First-principles data

the RuCoPtNi(110) surface [P4mm] (5.6 Å slab) was studied in DFT-r2SCAN (remark: doubtful), where its magnetic moment equals 1.02 Bohr magnetons per atom. Within DFT-PBEsol, the (001) surface of Co2Cu [P2/m] (18.2 Å film) is found to have a magnetic moment of 1.10 Bohr magnetons per atom. the CoMnAs2(100) surface [Pmn21] (3.4 Å slab) was studied in DFT (LDA), where its magnetic moment equals 0.54 Bohr magnetons per atom. Within DFT-HSE06, the AuCrS2(11-20) surface [R-3m] (7.1 Å slab) is found to have a magnetic moment of 0.75 Bohr magnetons per atom. the NiFe(100) surface [C2/m] (12.2 Å slab) was studied in DFT-r2SCAN, where its magnetic moment equals 1.75 Bohr magnetons per atom. A freestanding sheet of MgP2TiS6 [C2] (1-layer) was studied in DFT-r2SCAN (remark: not the ground state), where its magnetic moment equals 0.20 Bohr magnetons per atom. the FeCoNi2B2(110) surface [Fmm2] (7.3 Å slab) was studied in DFT-PBE, where its magnetic moment equals 0.63 Bohr magnetons per atom. the B2 MnRh(110) surface (16.9 Å slab) was studied in PW91, where its magnetic moment equals 2.07 Bohr magnetons per atom. cesium hexafluoromanganate(IV) [Fm-3m] was studied in DFT-r2SCAN, where its magnetic moment equals 0.33 Bohr magnetons per atom. Within rev-vdW-DF2+U, MnFeCl4 [C2/m] is found to have a magnetic moment of 1.50 Bohr magnetons per atom. the Fe2CoPt(001) surface [Cmcm] (4.1 Å slab) was studied in WC, where its magnetic moment equals 2.08 Bohr magnetons per atom. A slab model of the (100) surface of CoPt2Ni3 (slab thickness of about 13 Å, indexed in the ordered cell, Pt atoms nearest the surface replaced with Al) was studied in PBE+rVV10L, where its magnetic moment equals 0.56 Bohr magnetons per atom.